{"formula": "cubic CrAsTe", "sg": "P2₁3, no. 198", "xc": "r2SCAN and PBEsol+U", "remark": "signs depend on the cell's orientation", "piezoelectric stress coefficient e14 [C/m2]": 0.06}
{"formula": "trigonal ZnS", "sg": "P3m1, no. 156", "xc": "r2SCAN", "remark": "signs depend on the cell's orientation", "piezoelectric stress coefficient e15 [C/m2]": 0.08, "piezoelectric stress coefficient e22 [C/m2]": 0.00, "piezoelectric stress coefficient e31 [C/m2]": 0.10, "piezoelectric stress coefficient e33 [C/m2]": -0.16}
{"formula": "rhombohedral Ni₂ScSbO₆", "sg": "R3, no. 146", "xc": "PBEsol+U", "remark": "signs depend on the cell's orientation", "piezoelectric stress coefficient e11 [C/m2]": -0.15, "piezoelectric stress coefficient e14 [C/m2]": 0.00, "piezoelectric stress coefficient e15 [C/m2]": 0.39, "piezoelectric stress coefficient e22 [C/m2]": 0.22, "piezoelectric stress coefficient e31 [C/m2]": 0.00, "piezoelectric stress coefficient e33 [C/m2]": -0.21}
{"formula": "CaMg3Si4O12", "sg": "C2", "xc": "r2SCAN", "remark": "signs depend on the cell's orientation", "piezoelectric stress coefficient e14 [C/m2]": 0.16, "piezoelectric stress coefficient e16 [C/m2]": 0.07, "piezoelectric stress coefficient e21 [C/m2]": 0.19, "piezoelectric stress coefficient e22 [C/m2]": 0.35, "piezoelectric stress coefficient e23 [C/m2]": -0.08, "piezoelectric stress coefficient e25 [C/m2]": 0.12}
{"formula": "triclinic InCr(BF₄)F₂", "sg": "P1, no. 1", "xc": "r2SCAN+U and HSE06", "remark": "signs depend on the cell's orientation", "piezoelectric stress coefficient e21 [C/m2]": -0.08, "piezoelectric stress coefficient e22 [C/m2]": -0.06, "piezoelectric stress coefficient e23 [C/m2]": -0.14, "piezoelectric stress coefficient e24 [C/m2]": -0.06, "piezoelectric stress coefficient e25 [C/m2]": 0.00, "piezoelectric stress coefficient e26 [C/m2]": -0.11}
{"formula": "GaCrSbO6", "sg": "P42nm", "xc": "r2SCAN+U and HSE06", "remark": "signs depend on the cell's orientation", "piezoelectric stress coefficient e15 [C/m2]": 0.21, "piezoelectric stress coefficient e31 [C/m2]": 0.06, "piezoelectric stress coefficient e33 [C/m2]": -0.05}
{"formula": "monoclinic ordered BaGe₀.₅Si₁.₅O₅", "sg": "P2₁, no. 4", "xc": "r2SCAN", "remark": "signs depend on the cell's orientation", "piezoelectric stress coefficient e34 [C/m2]": -0.01, "piezoelectric stress coefficient e36 [C/m2]": 0.00}
{"formula": "rhombohedral MgTe", "sg": "R3m, no. 160", "xc": "r2SCAN+rVV10 and r2SCAN", "remark": "signs depend on the cell's orientation", "piezoelectric stress coefficient e15 [C/m2]": -0.10, "piezoelectric stress coefficient e22 [C/m2]": 0.04, "piezoelectric stress coefficient e31 [C/m2]": -0.11, "piezoelectric stress coefficient e33 [C/m2]": 0.24}
{"formula": "monoclinic Mg₄MnSe₅", "sg": "Cm, no. 8", "xc": "r2SCAN+rVV10 and HSE06", "remark": "signs depend on the cell's orientation", "piezoelectric stress coefficient e31 [C/m2]": 0.09, "piezoelectric stress coefficient e32 [C/m2]": -0.19, "piezoelectric stress coefficient e33 [C/m2]": 0.11, "piezoelectric stress coefficient e35 [C/m2]": -0.14}
{"formula": "BaNb2F12", "sg": "P1", "xc": "r2SCAN", "remark": "signs depend on the cell's orientation", "piezoelectric stress coefficient e21 [C/m2]": 0.02, "piezoelectric stress coefficient e22 [C/m2]": 0.08, "piezoelectric stress coefficient e23 [C/m2]": -0.17, "piezoelectric stress coefficient e24 [C/m2]": -0.02, "piezoelectric stress coefficient e25 [C/m2]": -0.10, "piezoelectric stress coefficient e26 [C/m2]": -0.07}
{"formula": "triclinic MnCrV₄O₁₂", "sg": "P1, no. 1", "xc": "PBEsol+U", "remark": "signs depend on the cell's orientation", "piezoelectric stress coefficient e31 [C/m2]": -0.08, "piezoelectric stress coefficient e32 [C/m2]": -0.13, "piezoelectric stress coefficient e33 [C/m2]": -0.37, "piezoelectric stress coefficient e34 [C/m2]": -0.23, "piezoelectric stress coefficient e35 [C/m2]": 0.06, "piezoelectric stress coefficient e36 [C/m2]": -0.02}
{"formula": "monoclinic Ag₂CdSiSeS₃", "sg": "Cm, no. 8", "xc": "r2SCAN", "remark": "signs depend on the cell's orientation", "piezoelectric stress coefficient e31 [C/m2]": 0.25, "piezoelectric stress coefficient e32 [C/m2]": -0.27, "piezoelectric stress coefficient e33 [C/m2]": -0.01, "piezoelectric stress coefficient e35 [C/m2]": 0.02}
{"formula": "chalcopyrite MgSnAs₂", "xc": "r2SCAN+rVV10 and r2SCAN", "remark": "signs depend on the cell's orientation", "piezoelectric stress coefficient e14 [C/m2]": 0.09, "piezoelectric stress coefficient e36 [C/m2]": 0.05}
{"formula": "tetragonal Nb₄Co₅As₅", "sg": "I4̄, no. 82", "xc": "r2SCAN", "remark": "signs depend on the cell's orientation", "piezoelectric stress coefficient e14 [C/m2]": 0.20, "piezoelectric stress coefficient e15 [C/m2]": -0.14, "piezoelectric stress coefficient e31 [C/m2]": -0.12, "piezoelectric stress coefficient e36 [C/m2]": 0.18}
{"formula": "Mg2AsN3", "sg": "Cmc21", "xc": "r2SCAN", "remark": "signs depend on the cell's orientation", "piezoelectric stress coefficient e15 [C/m2]": -0.30, "piezoelectric stress coefficient e24 [C/m2]": -0.15, "piezoelectric stress coefficient e31 [C/m2]": -0.65, "piezoelectric stress coefficient e32 [C/m2]": -0.65, "piezoelectric stress coefficient e33 [C/m2]": 1.82}
{"formula": "triclinic BaAlSi₅O₂N₇", "sg": "P1, no. 1", "xc": "r2SCAN", "remark": "signs depend on the cell's orientation", "piezoelectric stress coefficient e31 [C/m2]": -0.14, "piezoelectric stress coefficient e32 [C/m2]": 0.10, "piezoelectric stress coefficient e33 [C/m2]": -0.28, "piezoelectric stress coefficient e34 [C/m2]": 0.07, "piezoelectric stress coefficient e35 [C/m2]": 0.17, "piezoelectric stress coefficient e36 [C/m2]": -0.33}
{"formula": "cubic Au₃TaTe₄", "sg": "P4̄3m, no. 215", "xc": "r2SCAN+rVV10 and r2SCAN", "remark": "signs depend on the cell's orientation", "piezoelectric stress coefficient e14 [C/m2]": -0.16}
{"formula": "CaIn2TiO6", "sg": "R3", "xc": "r2SCAN", "remark": "signs depend on the cell's orientation", "piezoelectric stress coefficient e11 [C/m2]": -0.65, "piezoelectric stress coefficient e14 [C/m2]": 0.38, "piezoelectric stress coefficient e15 [C/m2]": -0.45, "piezoelectric stress coefficient e22 [C/m2]": -0.10, "piezoelectric stress coefficient e31 [C/m2]": -0.21, "piezoelectric stress coefficient e33 [C/m2]": -0.53}
{"formula": "tetragonal ordered PtSe₀.₅S₀.₅", "sg": "P4̄m2, no. 115", "xc": "r2SCAN", "remark": "signs depend on the cell's orientation", "piezoelectric stress coefficient e15 [C/m2]": -0.13, "piezoelectric stress coefficient e31 [C/m2]": 0.02}
{"formula": "PtScTaO6", "sg": "P42nm", "xc": "r2SCAN", "remark": "signs depend on the cell's orientation", "piezoelectric stress coefficient e15 [C/m2]": -0.38, "piezoelectric stress coefficient e31 [C/m2]": -0.57, "piezoelectric stress coefficient e33 [C/m2]": 0.05}
{"formula": "monoclinic Cs₄Cu₃F₁₀", "sg": "C2, no. 5", "xc": "r2SCAN and HSE06", "remark": "signs depend on the cell's orientation", "piezoelectric stress coefficient e14 [C/m2]": -0.01, "piezoelectric stress coefficient e16 [C/m2]": -0.01, "piezoelectric stress coefficient e21 [C/m2]": -0.05, "piezoelectric stress coefficient e22 [C/m2]": -0.06, "piezoelectric stress coefficient e23 [C/m2]": 0.05, "piezoelectric stress coefficient e25 [C/m2]": 0.03}
{"formula": "monoclinic ordered MgSiAs₁.₅P₀.₅", "sg": "C2, no. 5", "xc": "r2SCAN", "remark": "signs depend on the cell's orientation", "piezoelectric stress coefficient e34 [C/m2]": 0.12, "piezoelectric stress coefficient e36 [C/m2]": 0.03}
{"formula": "tetragonal In₂S₃", "sg": "I4₁md, no. 109", "xc": "r2SCAN+rVV10 and r2SCAN", "remark": "signs depend on the cell's orientation", "piezoelectric stress coefficient e15 [C/m2]": -0.17, "piezoelectric stress coefficient e31 [C/m2]": -0.20, "piezoelectric stress coefficient e33 [C/m2]": 0.13}
{"formula": "hexagonal Te₂Se", "sg": "P6₃mc, no. 186", "xc": "r2SCAN+rVV10 and r2SCAN", "remark": "signs depend on the cell's orientation", "piezoelectric stress coefficient e15 [C/m2]": -1.36, "piezoelectric stress coefficient e31 [C/m2]": 0.12, "piezoelectric stress coefficient e33 [C/m2]": 0.46}
{"formula": "tetragonal ordered Ba₀.₅Sr₀.₅WO₄", "sg": "I4̄m2, no. 119", "xc": "r2SCAN", "remark": "signs depend on the cell's orientation", "piezoelectric stress coefficient e15 [C/m2]": 0.06, "piezoelectric stress coefficient e31 [C/m2]": 0.01}
{"formula": "monoclinic GdY₁₅O₂₄", "sg": "C2, no. 5", "xc": "r2SCAN and HSE06", "remark": "signs depend on the cell's orientation", "piezoelectric stress coefficient e14 [C/m2]": 0.00, "piezoelectric stress coefficient e16 [C/m2]": 0.01, "piezoelectric stress coefficient e21 [C/m2]": 0.02, "piezoelectric stress coefficient e22 [C/m2]": 0.02, "piezoelectric stress coefficient e23 [C/m2]": 0.01, "piezoelectric stress coefficient e25 [C/m2]": 0.00}
{"formula": "tetragonal AgInSiSe₄", "sg": "I4̄, no. 82", "xc": "r2SCAN+rVV10 and r2SCAN", "remark": "signs depend on the cell's orientation", "piezoelectric stress coefficient e14 [C/m2]": 0.23, "piezoelectric stress coefficient e15 [C/m2]": -0.03, "piezoelectric stress coefficient e31 [C/m2]": -0.06, "piezoelectric stress coefficient e36 [C/m2]": 0.10}
{"formula": "Zn3BeSe4", "sg": "P-43m", "xc": "r2SCAN", "remark": "signs depend on the cell's orientation", "piezoelectric stress coefficient e14 [C/m2]": -0.04}
{"formula": "monoclinic VMoO₅", "sg": "Cm, no. 8", "xc": "r2SCAN+U+rVV10 and HSE06", "remark": "signs depend on the cell's orientation", "piezoelectric stress coefficient e11 [C/m2]": 0.15, "piezoelectric stress coefficient e12 [C/m2]": 0.61, "piezoelectric stress coefficient e13 [C/m2]": -0.43, "piezoelectric stress coefficient e15 [C/m2]": 0.12, "piezoelectric stress coefficient e24 [C/m2]": 0.12, "piezoelectric stress coefficient e26 [C/m2]": -0.08}
{"formula": "hexagonal AuCN", "sg": "P6mm, no. 183", "xc": "r2SCAN+rVV10 and r2SCAN", "remark": "signs depend on the cell's orientation", "piezoelectric stress coefficient e15 [C/m2]": -0.05, "piezoelectric stress coefficient e31 [C/m2]": -0.05, "piezoelectric stress coefficient e33 [C/m2]": 0.92}
{"formula": "BaTa2F12", "sg": "P1", "xc": "r2SCAN", "remark": "signs depend on the cell's orientation", "piezoelectric stress coefficient e11 [C/m2]": 0.16, "piezoelectric stress coefficient e12 [C/m2]": -0.06, "piezoelectric stress coefficient e13 [C/m2]": 0.00, "piezoelectric stress coefficient e14 [C/m2]": -0.04, "piezoelectric stress coefficient e15 [C/m2]": -0.03, "piezoelectric stress coefficient e16 [C/m2]": 0.04}
{"formula": "tetragonal Zr₂Ni₂AlBi", "sg": "I4̄2d, no. 122", "xc": "r2SCAN", "remark": "signs depend on the cell's orientation", "piezoelectric stress coefficient e14 [C/m2]": -0.06, "piezoelectric stress coefficient e36 [C/m2]": -0.01}